Simulation summary

We ran r2SCAN on a Zr_V center in vanadium aluminum carbide MAX phase [#194] (1-in-16 replacement) and found that its density of states within about 0.4 eV of the Fermi level is 0.528 states/eV per atom.
We ran r2SCAN on Na2Li2HfO4 [#12] and found that its formation energy is -2.61 eV per atom.